ruthenium aluminide in Pm-3m, constant hydrostatic P = 8 GPa, tension ∥ [111], other σij relaxed, σ and ε referenced to the state under P alone by DFT-r2SCAN (remark: run without spin, though a magnetic state lies lower at the highest stress; past the first instability in r2SCAN) -> interatomic distance of the most elongated Ru-Al neighbor pair at 30% strain in tension 3.319 angstrom